Calculated properties

Crystal	System	Theory	Remark	Result
thermal atomic layer deposition of NiSi from Ni(CO)4 followed by SiH2Cl2 on the mixed Ni/Si-terminated NiSi(111) surface	doses: 10 Pa for 2 s then 100 Pa for 10 s, with 5 s purges	a mean-field microkinetic model on r²SCAN+rVV10//rev-vdW-DF2 (worse than guessing on published processes)	this model missed its lab check; growth from the precursor alone may be false; the model has no sink for the precursor's carbon, so any that stays limits growth; no growth of NiSi, with solid C favoured; that may be false, as this functional puts deposition too far uphill; not yet steady	net Ni growth per cycle (100 °C) 0.00 atoms/nm²; net Si growth per cycle (100 °C) 0.00 atoms/nm²; net Ni growth per cycle (200 °C) 0.045 atoms/nm²; net Si growth per cycle (200 °C) 0.00 atoms/nm²
thermal ALD of Ni2Si on Ni-terminated δ-Ni2Si(100) (axes b < a < c) from Ni(iPr-amd)2, then Si2Cl6, then H2	doses: 10 Pa for 2 s then 100 Pa for 10 s then 100 Pa for 10 s, with 5 s purges, iPr-amd: N,N'-diisopropylacetamidinate	a mean-field microkinetic model on r²SCAN+rVV10//rev-vdW-DF2 (worse than guessing on published processes)	this model missed its lab check; growth from the precursor alone may be false; the model has no sink for the precursor's carbon, so any that stays limits growth; no growth of Ni2Si; that may be false, as this functional puts deposition too far uphill; not yet steady	net Ni growth per cycle (100 °C) 0.064 atoms/nm²; net Si growth per cycle (100 °C) 0.032 atoms/nm²
thermal ALD of NiSi2 on Si-terminated NiSi2(111) from Ni(iPr-dad)2, then SiH4, then H2	doses: 10 Pa for 2 s then 100 Pa for 10 s then 100 Pa for 10 s, with 5 s purges, iPr-dad: 1,4-diisopropyl-1,4-diazabutadiene	a mean-field microkinetic model on r²SCAN+rVV10//rev-vdW-DF2 (worse than guessing on published processes)	this model missed its lab check; growth from the precursor alone may be false; the model has no sink for the precursor's carbon, so any that stays limits growth; no growth of NiSi2, with solid SiC favoured; that may be false, as this functional puts deposition too far uphill; not yet steady	net Ni growth per cycle (300 °C) 0.043 atoms/nm²; net Si growth per cycle (300 °C) 0.087 atoms/nm²